Simulation summary

Task: estimate the PBEsol result for BiSb3TeS5 [Pm].
Answer: mean nearest-neighbour (NN) separation for sulfur 2.602 Å and mean nearest-neighbour (NN) separation for tellurium 2.873 Å